According to AM05, Zr3Ti3GaBiSb [P-6] has a density of states within about 0.4 eV of the Fermi level of 0.610 states/eV per atom.

At the r2SCAN+rVV10 level, Al4CoNiPt4 [Amm2, orthorhombic] shows a density of states within about 0.4 eV of the Fermi level of 0.338 states/eV per atom, a spin polarisation near the Fermi level of -7.91 % and a largest spin moment on one atom of 1.816 μB.

According to DFT (r2SCAN), Co4Fe3Ni5 [P2/m, monoclinic] has a density of states within about 0.4 eV of the Fermi level of 0.649 states/eV per atom, a spin polarisation near the Fermi level of -58.46 % and a largest spin moment on one atom of 3.056 μB.

At the DFT (r2SCAN) level, Si substituting for C in Zr8C3N4O [R-3m] (1 in 6) shows a density of states within about 0.4 eV of the Fermi level of 0.276 states/eV per atom.

At the PBEsol+U level, a neutral missing Co atom (4-fold site) in Co7Ge6Ti4 [Im-3m, cubic] (34 atoms/cell) (remark: doubtful: the average over energy may be far from the value at the Fermi level itself, and can even change the other way) shows a density of states within about 0.4 eV of the Fermi level of 0.640 states/eV per atom.

At the DFT-LDA level, a Pd dopant on a Pt site (site 2 of 2) in IrNi5Pt4 [P4/mmm, tetragonal] (25% Pd substitution) shows a density of states within about 0.4 eV of the Fermi level of 1.564 states/eV per atom, a spin polarisation near the Fermi level of -18.19 %, a net spin moment of the cell of 2.389 μB and a largest spin moment on one atom of 0.622 μB.

At the DFT (r2SCAN) level, a Pb dopant on a Nb site in HfMoNb2 [P4/mmm, tetragonal] (1-in-16 replacement) shows a density of states within about 0.4 eV of the Fermi level of 1.043 states/eV per atom.

At the r2SCAN+rVV10 level, a Sb dopant on a Bi site in BiYZr [I4/mmm, tetragonal] (1-in-10 replacement) shows a density of states within about 0.4 eV of the Fermi level of 0.905 states/eV per atom.

According to HSE12s, As3Nb8P5 [Cmm2, orthorhombic] has a density of states within about 0.4 eV of the Fermi level of 0.170 states/eV per atom.

At the AM05 level, A15 Nb3Pt (remark: doubtful) shows a density of states within about 0.4 eV of the Fermi level of 1.108 states/eV per atom.

At the SOGGA level, a neutral Sr interstitial in AuSr2 [Pnnm, orthorhombic] (24 atoms/cell) shows a density of states within about 0.4 eV of the Fermi level of 0.737 states/eV per atom.

According to DFT (PBEsol), Ba3La2O6Sr [C2, monoclinic] has a density of states within about 0.4 eV of the Fermi level of 0.262 states/eV per atom and an energy of mixing from Ba2LaO3 and Sr2LaO3 in the Immm structure of 5.523 meV/atom.

At the DFT (r2SCAN) level, a neutral missing La atom in Au2Ge2La [I4/mmm, tetragonal] (25 atoms/cell) shows a density of states within about 0.4 eV of the Fermi level of 0.323 states/eV per atom.

According to HSEsol, a neutral Hf-on-Ti antisite in Hf3NbTi2C6 [C2/m] (24-atom cell) has a density of states within about 0.4 eV of the Fermi level of 0.140 states/eV per atom.

At the r2SCAN+rVV10 level, FeNbRh6 [P4/mmm, tetragonal] shows a density of states within about 0.4 eV of the Fermi level of 0.746 states/eV per atom, a spin polarisation near the Fermi level of 5.83 % and a largest spin moment on one atom of 3.450 μB.

At the r2SCAN+SOC level, a La dopant on a Ba site in Ag2BaSb2 [Cmme, orthorhombic] (1-in-6 replacement) shows a density of states within about 0.4 eV of the Fermi level of 0.255 states/eV per atom.